Computed values

## ordered Hf$_{0.5}$Zr$_{0.5}$SeTe (P$\bar{3}$m1, no. 164), Nb-on-Hf substitution, substituted fraction x = 1/4
r2SCAN+D3(BJ) results
cell parameter a: 3.823 Å
c: 12.98 Å
average nearest-neighbor distance at the 6-coordinate dopant site: 2.822 Å
ΔV$_{atom}$/V$_{atom}$: -1.959 %

## gamma-Ge$_{3}$N$_{4}$ (Fd$\bar{3}$m, no. 227), neutral vacant Ge site (4-fold site), calculated in a cell of 28 atoms
DFT-PBEsol results
computed widest band gap in the vicinity of the Fermi level: 1.479 eV
computed occupied-unoccupied gap: 0.242 eV

## Zr-Cd compound Zr$_{3}$Cd, film, in (111) orientation,, thickness ≈ 8 Å, Tl substituted for the outermost Cd
DFT-PBE results
computed bandgap energy: 0.00 eV

## Pb$_{3}$S$_{2}$Se (P$\bar{1}$, no. 2), Br-on-S substitution (site 3 of 3), substituted fraction x = 1/12
r2SCAN+rVV10 results
computed widest band gap in the vicinity of the Fermi level: 0.652 eV
computed occupied-unoccupied gap: 0.000 eV